DFT results

1. TiTaCN (space group R3m), (11-20) surface, 7.7 Å film: PBE (remark: doubtful: it includes the strain energy of another functional's geometry) surface energy per unit area 3.13 J/m2
2. BiLuSbSc(11-20) slab (space group R3m), film 6.4 angstroms in thickness: PBE surface energy per unit area 1.03 J/m2